DFT results

With HSEsol, we obtain for GeIn3SbSe7 [P3m1] (on the lattice of GeBi3SbSe7) a calculated electronic band gap of 0.45 eV.
Calculations on NaLiBi2O6 [R3] with MACE-MPA-0 (machine-learned potential) yield an elastic tensor component C44 of 56.43 GPa, a ν_VRH of 0.261, a speed of sound (longitudinal, polycrystalline) of 4.708 km s⁻¹, a vt (polycrystal) of 2.677 km s⁻¹ and a Debye temperature ΘD from the average sound velocity of 376.2 K.
Calculations on stishovite (silicon(IV) oxide) (+2.4% uniaxial strain along [110]) with DFT (PBEsol) yield a static dielectric constant of 12.3. Measurements on unstrained SiO2 (amorphous) find a static permittivity of 3.78 (298 K).
Calculations on Cd7S4Se3 [R3m] with PET-MAD-S 1.6+D3(BJ) (machine-learned potential) yield a minimum optical phonon frequency ω_min at the Γ point (imaginary modes negative) of 19.05 cm⁻¹.
With SevenNet-0 (machine-learned potential), we obtain for Be3ZnO3S [Pm] (remark: without LO-TO splitting) a highest phonon wavenumber at q = 0 (without LO–TO splitting) of 883 cm⁻¹.
With PBE0, we obtain for Pb2SnHfO6 [P4/mmm] a calculated electronic band gap of 4.33 eV.
With DFT (PBE), we obtain for Mg4SSeTe2 [P4/mmm] an atomic volume of 23.2 Å³ per atom.
Calculations on Al2PN [P-4m2] with MACE-MPA-0 (machine-learned potential) yield a minimum optical phonon frequency ω_min at the Γ point (imaginary modes negative) of 204.1 cm⁻¹.
Calculations on Y2TaNbO8 [P2] (at 12 GPa) with r2SCAN meta-GGA yield a calculated direct band gap of 4.257 eV.
Calculations on Ti4HgPbC2 [P-6m2] (+1% biaxial strain in the (11-20) plane, other dimensions held) with DFT (PBEsol) yield a mean distance to the closest neighbouring atom of 2.346 Å, a shortest center-to-vertex distance in the Pb coordination polyhedron of 3.036 Å and a maximum first-shell bond length around lead of 3.160 Å.
Calculations on La2CoAlO6 [P4/mmm] with DFT (PBE) yield a density of states N(E) averaged over approximately EF ± 0.2 eV of 0.350 states/eV per atom and a DOS spin polarization near EF of -73.37 %.
Calculations on Zr2VRu3Si3 [Amm2] (+3% uniaxial strain along [001]) with DFT (PBEsol) yield a net magnetic moment μ of 0.00 μB per atom.